face-centered cubic palladium, (311) facet, 3.5-Å-thick slab; r2SCAN+SOC; calculated band gap 0.0 eV [measured: bulk Pd (Fm-3m): band gap 0 eV (a metal, no gap)]
KAsF6 (R-3m), (11-20) surface, 11.2 Å film; HSE; calculated band gap 8.2 eV
AlLaGe₂ (Cmcm), (001) facet, 11.8-Å-thick slab; r2SCAN+SOC; calculated band gap 0.0 eV
SnBa₂Te₃ (P3̄m1), (112̄0) facet, 9.5-Å-thick slab; HISS+SOC; calculated band gap 2.0 eV
GaIr₃Y₂ (P6₃/mmc); r2SCAN+SOC; calculated band gap 0.0 eV
GaCrSe₃ (Cmc2₁), 2D sheet, 1L; SOGGA; calculated band gap 0.7 eV
Mn₂Ca₂P₂N (C2/m); HSE; calculated band gap 0.0 eV
Cd6S5Se (C222); HSE; calculated band gap 2.0 eV
iridium monoboride (Cmcm), (100) facet, 8.1-Å-thick slab; r2SCAN+SOC; calculated band gap 0.0 eV
Fe2Ru4InGa (P4/mmm); TM; calculated band gap 0.0 eV
HfZr2TiN2 (Amm2), (010) surface, 7.6 Å film; GGA-PBEsol; calculated band gap 0.0 eV
Ca3PtAl3Sn2 (P-62m), (10-10) surface, 6.3 Å film; HISS+SOC; calculated band gap 0.0 eV
BiBaLiCl₆ (P312); HSE; calculated band gap 4.9 eV
SnSrS₂ (P2₁/m), (110) facet, 8.8-Å-thick slab; r²SCAN; calculated band gap 1.2 eV
MgK₂H₄ (I4/mmm), (001) facet, 13.4-Å-thick slab; HSE; calculated band gap 3.5 eV
CoSeBr (C2/m); HISS; calculated band gap 2.1 eV
NbTaCr₂C₄ (R3̄m), (112̄0) facet, 6.1-Å-thick slab; HSE; calculated band gap 0.0 eV
AlCu₆Y₂ (P3̄m1), (101̄0) facet, 13.9-Å-thick slab; BLYP; calculated band gap 0.0 eV
orthorhombic KCNS, (010) facet, 13.1-Å-thick slab; r²SCAN; calculated band gap 4.6 eV
Mn₂PbCl₆ (P3̄1m), (112̄0) facet, 9.7-Å-thick slab; HSE12s; calculated band gap 4.4 eV
Al₄CuAg₂Ir (P3m1), (112̄0) facet, 10.5-Å-thick slab; HSE; calculated band gap 0.0 eV
Pb2SnS3 (Pmmn), (110) surface, 11.7 Å film; HSE; calculated band gap 1.4 eV
SnPb₃O₆ (R3̄), (112̄0) facet, 11.9-Å-thick slab; GGA-PBEsol (remark: doubtful: this method may have relaxed the cell to another structure than the given one); calculated band gap 0.7 eV
Sc2ZnN (Cmcm), (001) surface, 6.6 Å film; HISS; calculated band gap 0.0 eV
PdCoGe₂Si₂ (R3m), (112̄0) facet, 7.9-Å-thick slab; HSEsol; calculated band gap 0.0 eV
Ga₂Rh₂Ge (P3̄m1), (101̄0) facet, 3.6-Å-thick slab; r2SCAN+D3(BJ)-ATM; calculated band gap 0.0 eV
Ru₂LaSb₂ (Fmmm); HSE; calculated band gap 0.0 eV
InSeO₃F (P2₁/m); HSE; calculated band gap 4.4 eV
BaPdZn2 (Cmcm), (001) surface, 15.1 Å film; GGA-PBEsol; calculated band gap 0.0 eV
Ni₃Pd₂Co₃ (Pmmm); PBEsol+DMFT; calculated band gap 0.0 eV
Li2ZnCdAs2 (P-4m2); HSE; calculated band gap 1.0 eV
Nb4W5 (I4/mmm), (100) surface, 4.8 Å film; HSE; calculated band gap 0.0 eV